{"formula": "amorphous InGaZnO4", "case": "O atom (bonded to 4 In; 3.52 Å from the defect) at interstitial H (charge +1; as a hydroxyl; nearest metals Ga at 2.4 Å, In at 2.5 Å, In at 2.7 Å, In at 2.9 Å and In at 3.0 Å)", "xc": "HSE06 on r2SCAN geometries", "remark": "such values missed their lab check; a learned potential made the glass", "electric quadrupole coupling constant C_Q of the O-17 nucleus [MHz]": -2.09}